DFT results

ZnBe2Se3 (zinc beryllium selenide) (Cmc2_1) / an independent-particle absorption spectrum (r2SCAN+rVV10, shifted to G0W0's gap) (remark: by direct transitions alone, 0.16 eV above the indirect gap) / optical absorption edge taken at α = 1 μm⁻¹: 4.75 eV